Formula; Case; Functional; Remark; Relative energy ΔE of the reactant complex (free gas + empty glass = 0) [eV]
p-OSG (SiCOH) with 2 CH3 per 3 Si (cell composition Si₂₇C₁₈O₄₅H₅₄); reaction Si-O + H2S → Si-SH + H-O of one molecule with one Si-O bond, one representative site, d(Si–O) = 1.62 Å, ∠Si–O–Si = 141°, attacked Si bound to 3 O + 1 C, leaving O to 2 Si; r²SCAN+rVV10; "not checked against measurements; the glass is a bond-switching model"; -0.29
Hf₂Si₂O₅N₂ with an amorphous structure; reaction Si-N + H2 → Si-H + H-N of one molecule with one Si-N bond, at one 1.68 Å bond picked as typical, with the attacked Si bonded to 2 O and 2 N, and the leaving N to 2 Si and 1 Hf at angles of 126° and 134° to the bond; r²SCAN+rVV10; "not checked against measurements; a learned potential made the glass; the search is unsure in glasses with a metal"; 0.91
La₂Si₂O₇ with an amorphous structure; reaction Si-O + HF → Si-F + H-O of one molecule with one Si-O bond, attack on Si bonded to 4 O, cleaving one typical 1.66 Å bond to O that bridges 2 Si at 118°; PBE0-D3(BJ) on r²SCAN+rVV10 geometries; "not checked against measurements; a learned potential made the glass; other bonds change too; the search is unsure in glasses with a metal"; 0.18
amorphous GeSe2; reaction Se-Se + HCl → Se-Cl + H-Se of one molecule with one Se-Se bond, at one 2.35 Å bond picked as typical, with the attacked Se bonded to 1 Se and 1 Ge, and the leaving Se to 1 Se and 1 Ge at an angle of 96° to the bond; r²SCAN on r²SCAN+rVV10 geometries; "not checked against measurements; a learned potential made the glass"; 0.01
Y₂Si₂O₇ with an amorphous structure; reaction Si-O + NH3 → Si-NH2 + H-O of one molecule with one Si-O bond, at one 1.61 Å bond between the attacked Si (bonded to 4 O) and the leaving O (bonded to 1 Si and 2 Y, at 88° and 141° to the bond), selected for its low transition state; rev-vdW-DF2 on r²SCAN+rVV10 geometries; "not checked against measurements; a learned potential made the glass; other bonds change too; the search is unsure in glasses with a metal"; -0.60
WO₃ with an amorphous structure; reaction W-O + H2S → W-SH + H-O of one molecule with one W-O bond, at one 1.7 Å bond picked for a low product, with the attacked W bonded to 4 O, and the leaving O to 1 W; PBE0-D3(BJ) on r²SCAN+rVV10 geometries; "not checked against measurements; a learned potential made the glass; other bonds change too; its cells are open ones, with large voids; the search is unsure in glasses with a metal"; -0.29
P2O5-SiO2 glass with an atomic ratio Si:P of 8:1 (model composition Si₃₂P₄O₇₄); reaction P=O + H2 → P(H)-OH of one molecule with one P=O bond, representative site with d(P=O) = 1.45 Å, nearest-neighbour O at 1.45, 1.55, 1.58 and 1.58 Å from the attacked P, =O atom bound to 1 P; r²SCAN+rVV10; "not checked against measurements; the glass is a bond-switching model"; -0.13
Ga₂O₃ with an amorphous structure; reaction Ga-O + H2 → Ga-H + H-O of one molecule with one Ga-O bond, scission of a representative 1.92 Å bond, with 5 O around the attacked gallium and 3 Ga around the leaving oxygen, whose other bonds lie 113° and 115° from it; r²SCAN on r²SCAN+rVV10 geometries; "not checked against measurements; a learned potential made the glass; the search is unsure in glasses with a metal"; 0.75
BPSG with an atomic ratio B:P:Si = 3:2:14 (modeled as Si₂₈B₆P₄O₇₅); reaction Si-O + HCl → Si-Cl + H-O of one molecule with one Si-O bond, single reaction site chosen for low E_product, 1.6 Å bond, first shell of attacked Si: 4 O, of leaving O: 1 B and 1 Si, θ(Si–O–B) = 140°; r²SCAN+rVV10; "not checked against measurements; the glass is a bond-switching model"; -0.42
amorphous SiO₂ with one OH group per six Si atoms (Si₃₆O₇₅H₆ model); reaction Si-O + CH3OH → Si-OCH3 + H-O of one molecule with one Si-O bond, attack on Si bonded to 4 O, cleaving one typical 1.62 Å bond to O that bridges 2 Si at 128°; rev-vdW-DF2 on r²SCAN+rVV10 geometries; "not checked against measurements; the glass is a bond-switching model"; 0.05
Si₂N₂O with an amorphous structure; reaction Si-O + H2S → Si-SH + H-O of one molecule with one Si-O bond, one representative site, d(Si–O) = 1.64 Å, ∠Si–O–Si = 114°, attacked Si bound to 1 O + 3 N, leaving O to 2 Si; r²SCAN on r²SCAN+rVV10 geometries; "not checked against measurements; a learned potential made the glass; other bonds change too"; 1.94
amorphous silicon nitride with excess silicon and 13 at.% incorporated H (SiN:H, simulated as Si₅₂N₅₆H₁₆); reaction Si-Si + H2 → Si-H + H-Si of one molecule with one Si-Si bond, a single Si–Si bond, 2.37 Å, chosen for a low product, whose attacked Si has 3 N and 1 Si nearest neighbours and whose leaving Si has 3 N and 1 Si at angles of 98°, 98° and 117° to it; r²SCAN+rVV10; "not checked against measurements; the glass is a bond-switching model"; -0.07